Computed values

| crystal | case | functional | remark | areal density of contacts from the film's O to the electrode's O [per nm²] | shortest length of contacts from the film's O to the electrode's O [Å] | mean length of contacts from the film's O to the electrode's O [Å] | areal density of contacts from the film's O to the electrode's Ru [per nm²] | shortest length of contacts from the film's O to the electrode's Ru [Å] | mean length of contacts from the film's O to the electrode's Ru [Å] |
|---|---|---|---|---|---|---|---|---|---|
| RuO2/o-Hf0.5Zr0.5O2/RuO2 stack in short circuit ((001)-oriented Pca2_1 film, O-terminated (100) electrodes) | 8 cation planes thick, ordered alloy, rutile RuO2 strained to fit the film, abrupt single-domain model, polarization counted from cubic fluorite, with 1/2 O added for each outermost cation at its top interface, polarized away from the top interface, at the interface that the polarization points away from | r²SCAN+rVV10 | not checked against measurements; the film became distorted at an interface; the film reconstructed here | 3.8 | 1.41 | 1.42 | 7.6 | 1.78 | 1.91 |